{"formula": "tetragonal Cr3 Mn1 Rh4", "sg": "No. 139", "xc": "DFT-r2SCAN", "E_form [eV/atom]": -0.23}